Calculations on SrWO₄ (P2/c) (+3% uniaxial strain along [001]) with PBEsol yield a distance from oxygen to the furthest atom in its first coordination sphere of 1.914 Å and an avg. transverse strain εT of -1.228 %.

With LDA, we obtain for KNaZnCdSbP (P3m1) a volume of 24.6 Å³/atom.

With r2SCAN, we obtain for Li₂Ba₂SbBi (P6̄m2) a calculated smallest direct gap of 1.175 eV.

With PBEsol, we obtain for Cs2CaZn2S4 (C2/m) (+1% uniaxial strain along [010]) an effective mass of electrons of 0.28 m_e.

With HSE06+D3, we obtain for C₃H₁₂AlN (R3m) (at 1 GPa) (remark: doubtful: two programs disagree under rVV10) a hole effective mass (harmonic mean over directions) of 3.299 m_e.

Calculations on CaIr₂In₂ (P2₁/m) with MACE-MPA-0 (machine-learned potential) yield a Debye temperature ΘD from the average sound velocity of 160.8 K.

With PET-OMat-S (machine-learned potential), we obtain for NpPt (Cmcm) (+3% biaxial strain in the (001) plane) (remark: without LO-TO splitting) a top zone-centre optical mode of 120 cm⁻¹.

Calculations on Ga₅Al₃P₈ (Amm2) (-3% uniaxial strain along [001], other dimensions held) with SOGGA yield an elastic strain energy of 7.916 meV atom⁻¹ and a uniaxial normal stress (compression negative) of -4.093 GPa.